Calculated properties

formula & symmetry & case & method & remark & surface energy σ [J/m2] \\
\hline
MgZr2Ti & P4/mmm & (110) surface, 8.5 Å film & HISS & doubtful: it includes the strain energy of another functional's geometry & 1.66 \\
Zn5S2Te3 & I-4m2 & (100) surface, 8.2 Å film & r²SCAN+rVV10 & - & 0.46 \\